First-principles data

trigonal Al4HfC4 (space group No. 164), T/K = 300 / DFT (r2SCAN) (remark: metallic, and in good metals electrons carry most of the heat; the lattice part leaves out scattering by electrons, so may be too high) / κe (Wiedemann–Franz, 300 K): 6.7 W/m-K / a-axis phonon thermal conductivity κph: 23 W/m-K / κph ∥ b: 23 W/m-K / κ_lat (c axis): 6.0 W/m-K